According to PET-MAD-S 1.6+D3(BJ) (machine-learned potential), C₂₀H₁₈N₄ [P1̄, no. 2] (remark: without LO-TO splitting) has a top zone-centre optical mode of 3208 cm⁻¹. At the SevenNet-l3i5 (machine-learned potential) level, Li₃MgIr₄Zn₄ [Cm, no. 8] (remark: without LO-TO splitting) shows a top zone-centre optical mode of 495 cm⁻¹. At the GGA-PBEsol level, lanthanum lutetium oxide (LaLuO₃) [R3̄c, no. 167] (remark: without LO-TO splitting) shows a top zone-centre optical mode of 654 cm⁻¹. According to PET-OMat-S (machine-learned potential), GeSi4C5 [Cm] (remark: without LO-TO splitting) has a top zone-centre optical mode of 843 cm⁻¹. At the PET-OMat-S (machine-learned potential) level, CoRu₂Au [P4/mmm, no. 123] (remark: without LO-TO splitting) shows a top zone-centre optical mode of 213 cm⁻¹. According to PET-OMAD-S+D3(BJ) (machine-learned potential), C₂H₆IP [Pbca, no. 61] (remark: without LO-TO splitting) has a top zone-centre optical mode of 3039 cm⁻¹. According to r²SCAN, La3FeIn [Pm-3m] (remark: without LO-TO splitting) has a top zone-centre optical mode of 128 cm⁻¹. According to EAM (force field), FeCoPtNi [Pmmm] (remark: without LO-TO splitting) has a top zone-centre optical mode of 278 cm⁻¹. At the GGA-PBEsol level, ScPd₂Al₃ [P6/mmm, no. 191] (remark: without LO-TO splitting) shows a top zone-centre optical mode of 508 cm⁻¹. At the GGA-PBEsol level, CsHgAlCl6 [P312] (remark: without LO-TO splitting) shows a top zone-centre optical mode of 354 cm⁻¹. According to r²SCAN, an ultrathin sheet of arsenic(III) selenide (As₂Se₃) (under an in-plane biaxial strain of +1.2%) (remark: without LO-TO splitting) has a top zone-centre optical mode of 261 cm⁻¹. At the GGA-PBEsol level, SrAuSe2 [C2/m] (remark: doubtful: the cells may differ in a second way, such as a distortion that only some of them made, so their differences needn't come from the stated change; without LO-TO splitting) shows a top zone-centre optical mode of 203 cm⁻¹. According to MACE-MPA-0 (machine-learned potential), Cd6SSeTe4 [P-3m1] (remark: without LO-TO splitting) has a top zone-centre optical mode of 163 cm⁻¹. According to EAM (force field), FeCoNi₁₄ [Amm2, no. 38] (remark: without LO-TO splitting) has a top zone-centre optical mode of 319 cm⁻¹. At the PET-MAD-S 1.6 (machine-learned potential) level, Nb2GaAl3 [R-3m] (remark: without LO-TO splitting) shows a top zone-centre optical mode of 555 cm⁻¹. At the HSE level, Ni₂FeGaN [P4/mmm, no. 123] (remark: without LO-TO splitting) shows a top zone-centre optical mode of 646 cm⁻¹. According to MACE-MPA-0 (machine-learned potential), MgZn4S3Se2 [R3m] (remark: without LO-TO splitting) has a top zone-centre optical mode of 356 cm⁻¹. According to MACE-MPA-0 (machine-learned potential), Sc₂Cu₉Ga [P4/mmm, no. 123] (remark: without LO-TO splitting) has a top zone-centre optical mode of 234 cm⁻¹. At the PET-OMat-S (machine-learned potential) level, TaRhAuZn [I4̄m2, no. 119] (remark: without LO-TO splitting) shows a top zone-centre optical mode of 176 cm⁻¹. According to PET-MAD-S 1.6 (machine-learned potential), Fr₂NiH₄ [I4/mmm, no. 139] (remark: without LO-TO splitting) has a top zone-centre optical mode of 1876 cm⁻¹. At the optPBE-vdW level, YAgCuSn [F-43m] (remark: without LO-TO splitting) shows a top zone-centre optical mode of 155 cm⁻¹. At the SevenNet-0 (machine-learned potential) level, UPdGe [P-62m] (remark: without LO-TO splitting) shows a top zone-centre optical mode of 177 cm⁻¹. At the rVV10 level, C₉H₆FNO₃Te [P1̄, no. 2] (remark: without LO-TO splitting) shows a top zone-centre optical mode of 3163 cm⁻¹. According to PET-OMat-S+D3(BJ) (machine-learned potential), C₃H₆N₈O [P2₁/c, no. 14] (1 GPa) (remark: without LO-TO splitting) has a top zone-centre optical mode of 3296 cm⁻¹.